Calculations on the (10-14) surface plane of hexagonal AlN (aluminum nitride) (#186) (wurtzite, 18.1 Å thick slab relaxed in a 1×1 surface cell, cleaved between planes 0.38 Å apart, Al-terminated on both sides, on one face, the Al atom 1.05 Å beneath the outermost atom) with DFT (r2SCAN) (remark: the clean faces are a reconstruction, which may need heat to form; may depend on the slab's thickness) yield an outward displacement from the ideal bulk position of -0.18 Å, a magnitude of the lateral shift from the unrelaxed bulk position of 0.22 Å, a partial charge from Bader analysis of 2.35 e, a minimum Al-N distance of 1.782 Å and an atomic moment μ_at of 0.00 μ_B.
Calculations on an ordered monolayer of the thiol C18H38S (R-SH → RS* + ½ H2, R = octadecyl) on clean cobalt (0001) surface with BEEF-vdW on rev-vdW-DF2 geometries (remark: not checked against measurements; a small difference, which magnifies errors) yield an incremental reaction energy per added molecule (3.81 → 4.76 nm⁻², negative if exothermic) of -1.5 eV and an incremental reaction energy per added molecule (4.76 → 5.44 nm⁻², negative if exothermic) of -3.7 eV.
Calculations on the point defect Bi_Ga in tetragonal ordered Ga0.5Al0.5Sb (#115) (chemically ordered alloy) with DD-RSH-CAM (remark: spin-orbit coupling matters here, and is left out) yield an E(0/+1) - E_VBM of 0.51 eV and an E_CBM - E(0/+1) of 0.65 eV.
Calculations on an ordered monolayer of the carboxylic acid C12H25NO2 (R-COOH → RCOO* + H*, R = 11-aminoundecyl, H* on a surface anion) on bare monoclinic WO3(001) (3.69 molecules per nm², 2 per cell) with optB88-vdW on rev-vdW-DF2 geometries (remark: this kind of calculation missed its lab check; such changes were mostly too negative; protons moved, so the layer isn't quite the equation's product) yield a work function shift ΔΦ on coating (vacuum-level step, excluding band bending) of -1.83 eV.
With r2SCAN on HSE06 geometries, we obtain for Zn on C's site in C (Fd-3m) (charge -1, spin 1/2, about C3v symmetry, nucleus: C with 4 C at 1.53 to 1.55 Å, 5.28 Å from the atom with the most spin, mean of 3 alike) a Voronoi spin population of the atom of 0.009 electrons.
With PBEsol (partly with r2SCAN force constants) + T-matrix and Boltzmann transport, we obtain for the point defect B_N in GaN (gallium nitride) (charge state -1, 1 unpaired electron, free-carrier scattering neglected, directionally averaged) (remark: the same calculation in r2SCAN missed its lab check on dopants that give free carriers; the defect's scattering is probably a little low; leaves out scattering by the defect's spin or reorientation; the change in the bonds probably reaches beyond the atoms calculated; from a small supercell, whose images affect the defect strongly) a phononic thermal conductivity at 300 K with 1 × 10¹⁷ defects per cubic centimeter of 224 W/(m·K), a κ_L at 300 K with 1 × 10¹⁸ defects/cm³ of 220 W/(m·K), a lattice thermal conductivity at 300 K for a defect concentration of 1 × 10¹⁹ cm⁻³ of 190 W/(m·K), a lattice thermal conductivity (LTC) with 1 × 10^20 defects/cm^3 at T = 300 K of 97.4 W/(m·K) and a lattice thermal conductivity at 300 K for a defect concentration of 1 × 10²¹ cm⁻³ of 28.9 W/(m·K).
Calculations on a shorted capacitor of polar (Pca21) Hf0.5Zr0.5O2 (001) between N-ended TiN(111) electrodes (8 cation planes thick, ordered alloy, rock-salt TiN strained to fit the film, abrupt single-domain model, polarization counted from cubic fluorite) with PBEsol on r2SCAN+rVV10 geometries (remark: the same calculation in r2SCAN+rVV10 missed its lab check; an electrode reconstructed; includes any change in the interface's bonding) yield a ΔΦ_B for electrons (P away from electrode − P toward electrode) of -1.44 eV.
With HISS, we obtain for N on O's site with added F near the interface of amorphous HfO2 on amorphous In2O3 (0.6 Å into the amorphous In2O3 from interface 1) (remark: one site in one model; one charge is only metastable; the glass itself may hold the carrier; its depth differs with its charge; the same calculation in HSE06 missed its lab check) a thermodynamic charge-state transition energy (-1/-2) measured from the valence band top of amorphous In2O3 of 3.07 eV.
Calculations on a Cl atom (in Cl5Si2; bonded to Si; one of 5 alike) of the adsorbed product of the step O-H* + Si2Cl6 → O-Si(SiCl3)Cl2* + HCl (SiCl3 = trichlorosilyl) on hydroxylated rutile SnO2(110) with 4.7 terminal and 4.7 bridging OH per nm² (θ = 0.78 nm⁻²) with HSE06 ΔSCF on r2SCAN+rVV10 geometries (remark: its lab check passed, but had no case like this; the product may have lower forms) yield a Cl 2p3/2 binding energy (referenced to the vacuum level of the adsorbate-free surface, calibrated to one measured line) of 205.28 eV.
Calculations on the Na_Mg–V_Mg center in MgO (magnesium oxide) (charge -1, spin 1, about C2v symmetry, nucleus: Mg with 6 O at 2.04 to 2.15 Å, 2.15 Å from the atom with the most spin, mean of 4 alike) with hybrid DFT (HSE06) (remark: the isotropic part lacks core polarization) yield a ²⁵Mg A-tensor eigenvalue closest to zero of 0.92 MHz, a ²⁵Mg principal hyperfine coupling constant of intermediate magnitude of 1.23 MHz and a ²⁵Mg principal hyperfine coupling constant of largest magnitude of 1.31 MHz.
With DFT (r2SCAN), we obtain for (10-10) cleavage of hexagonal BeO (beryllium oxide) (#186) (WZ, layer spacing at cut 1.56 Å, both faces Be–O terminated) (remark: on a k-mesh that may miss the band edges) a theoretical energy gap E_g with the separation across the cleavage plane rigidly increased by 0.15 Å of 8.40 eV, a theoretical energy gap E_g with the separation across the cleavage plane rigidly increased by 0.3 Å of 8.15 eV, a theoretical energy gap E_g with the separation across the cleavage plane rigidly increased by 0.4 Å of 7.90 eV, a theoretical energy gap E_g with the separation across the cleavage plane rigidly increased by 0.45 Å of 7.75 eV, a theoretical energy gap E_g with the separation across the cleavage plane rigidly increased by 0.6 Å of 7.22 eV and a theoretical energy gap E_g with the separation across the cleavage plane rigidly increased by 0.8 Å of 6.51 eV.
Calculations on HCHO* decomposition to CH2* + O* over Ir(111) in the presence of coadsorbed ethylcyclopentadienyl (EtCp) at 1.9 nm⁻² (simulation cell of 1.61 nm² in the surface plane) with harmonic transition-state theory on optB88-vdW//rev-vdW-DF2 (remark: the same calculation in rev-vdW-DF2 missed its lab check on clean surfaces' barriers; any barrier to entering the layer is left out) yield a log10 γ (reaction probability per gas-phase collision with the surface, no blocking by the layer, 300 °C) of -4.1.
Calculations on an ordered monolayer of the amine C8H19N (R-NH2 → RNH2*, R = octyl) on clean copper (110) surface (5.58 molecules/nm², 1 per cell) with optB88-vdW on rev-vdW-DF2 geometries (remark: not checked against measurements; a thicker slab binds a little more weakly) yield an energy of reaction per attached molecule starting from the unfunctionalised substrate and the gas (negative if downhill) of -1.59 eV.
With HSE06 ΔSCF on r2SCAN+rVV10 geometries, we obtain for a surface Hf atom (bonded to 5 O and N, and to O of the adsorbate; 1.2 Å below the adsorbate-free surface's top heavy atom) beside intact adsorbed acetylacetone (enol) on aminated m-HfO2(001) with 3.8 bridging NH2/nm² and 3.8 bridging OH/nm² (θ = 0.95 nm⁻²) (remark: its lab check passed, but had no case like this; the surface is metastable, as it has a lower form; at best metastable, as a reacted form is lower; less sure for a transition metal in a compound) a ΔBE(Hf 4f7/2) vs. the substrate peak of -0.03 eV.
Calculations on the Mg_Al–Si_Al center in theta-alumina (charge +1, spin 1/2, on the Al site with 4 O at a mean 1.77 Å and the Al site with 6 O at a mean 1.93 Å, about C1 symmetry, nucleus: O with 2 Al at 1.83 to 1.96 Å and 1 Mg at 2.12 Å, with the most spin) with hybrid DFT (HSE06) (remark: HSE06, which gave the structure, may spread the hole too far) yield a ¹⁷O A_iso of -50.0 MHz, a ¹⁷O anisotropic hfi parameter (A∥ − a)/2 of -121 MHz, an electric quadrupole interaction constant eQV_zz/h of O-17 of -13.8 MHz, an EFG asymmetry (V_xx − V_yy)/V_zz of 0.30, a Voronoi spin population of the atom of 0.800 electrons and a net s-electron spin within the atom's projector augmented-wave sphere of 0.012 electrons.
Calculations on gaseous SnMe3(Me-amd) (name: (N,N'-dimethylacetamidinato)trimethyltin) with G0W0@ωB97X-D3(BJ)//ωB97X-D3(BJ) (remark: not checked against measurements) yield an IE of occupied level 14, numbered from the top with degenerate levels merged of 15.5 eV, an IE of occupied level 15, numbered from the top with degenerate levels merged of 16.1 eV, an IE of occupied level 16, numbered from the top with degenerate levels merged of 17.4 eV, an IE of occupied level 17, numbered from the top with degenerate levels merged of 21.1 eV, an IE of occupied level 18, numbered from the top with degenerate levels merged of 21.5 eV and an IE of occupied level 19, numbered from the top with degenerate levels merged of 22.0 eV.
With DFT (r2SCAN), we obtain for Sn on Si's site next to a vacancy of Si in alpha-quartz SiO2 (P3221) (net spin 1 μB at charge -1 and 0 μB at charge -2, in a metastable form at charge -2) (remark: the same atoms are lower as another defect; it has rearranged away from the named sites) a generalized coordinate change ΔQ, charge states -1/-2 of 8.65 amu^½ Å and a maximum displacement of any atom between the q = -1 and q = -2 geometries of 1.10 Å.
Calculations on interstitial H near the interface of GeO2 on Ge(110) (2.4 Å into the Ge from interface 2, bonded to 2 Ge at charge +1, bonded to 1 Ge at charge -1) with hybrid DFT (HSE06) (remark: one site in one model; one charge is only metastable; this method missed its lab check; includes rebonding) yield an optical (vertical) transition level ε_opt(0→+1) above the valence band edge of Ge of 0.24 eV, a lattice relaxation energy following the vertical 0 → +1 transition of 0.51 eV and an offset ΔQ of the potential energy minima in the configuration coordinate diagram, +1/0 of 4.9 amu^½ Å.
With ωB97X-D3(BJ), we obtain for the gas-phase conversion of VOCl3 to VO(SiCl3)Cl2 via silylation by Si2Cl6 with release of SiCl4 (remark: a species has a lower, rearranged form) a 298 K reaction entropy at 1 bar of 5.1 J/(mol K) and a reaction zero-point energy change ΔE_ZPE of -0.8 kJ mol⁻¹.
With r2SCAN+rVV10, we obtain for the band of the antisymmetric stretch of H bonded to B and Ge (one mode per cell) at the reacting site after the step B2H6(g) → BH3* + BH3(g) (at two bonded surface atoms (bare Ge and bare Ge)) on otherwise H-covered Ge(110) (1.4 nm² cell) (remark: the product may have lower forms) a ν̃_harm of 1393 cm-1 and a harmonic frequency of the deuterated isotopologue (D replacing H) of 990 cm-1.
With DFT (r2SCAN), we obtain for an ordered alloy with Li substituting for 1 of 16 W atoms in W (tungsten) (#229) (W15Li cell in Pm-3m, no net charge, uniaxial-stress tension in [100], other stress components zero) a length of the most stretched W–W bond at 0% tensile strain of 3.156 Å, a length of the most stretched W–W bond at 1% tensile strain of 3.191 Å, a length of the most stretched W–W bond at 2.5% tensile strain of 3.244 Å, a length of the most stretched W–W bond at 5% tensile strain of 3.334 Å, a length of the most stretched W–W bond at 7.5% tensile strain of 3.424 Å and a length of the most stretched W–W bond at 10% tensile strain of 3.511 Å.
With r2SCAN ΔSCF on r2SCAN+rVV10 geometries, we obtain for a Si atom (in SiH3; bonded to 3 H, and to N of the surface) of reacted Si2H6 (split into SiH2 (on N and Si), H (on Si) and SiH3 (on N and Si)) on clean β-Si3N4(0001) surface (θ = 0.67 nm⁻²) (remark: its lab check passed, but had no case like this; the surface is metastable, as it has a lower form; other products may be lower) a Si 2p3/2 binding energy (referenced to the vacuum level of the adsorbate-free surface, calibrated to one measured line) of 107.41 eV, a ΔBE(Si 2p3/2) vs. the substrate peak of 0.60 eV, an initial-state contribution to the Si 2p3/2 core-level shift relative to the substrate peak of 0.63 eV and a core-hole screening contribution to the Si 2p3/2 BE shift relative to the substrate signal of -0.03 eV.
With r2SCAN+rVV10, we obtain for the removal of one surface atom as NbF5(g) on initially bare NbN(100), after replacing 7.7 N per nm² by 3 F each (0.78 nm² cell) (remark: not checked against measurements; a rebuilt layer, which a real surface needn't reach; an upper bound; r2SCAN+rVV10's magnetism here may be an artefact; the slab may be too thin) an energy of removal at the most favourable site found, using surface ligands where any are needed of 5.77 eV.
With r2SCAN+rVV10, we obtain for the etch step *YF2 + *O + HF(g) + HF(g) → *YF2-F + *O-H + HF(g) (HF splitting its H-F bond over YF2 and O, with a second HF as the proton's relay) on surface-fluorinated bixbyite-type Y2O3(111) with 3.1 F atoms/nm² in bridging positions (periodic slab with a lateral area of 1.94 nm²) (remark: not checked against measurements; a barrierless path may exist; a higher saddle may lie on the way; no saddle was found) an activation energy relative to the start of the reaction path of 1.31 eV.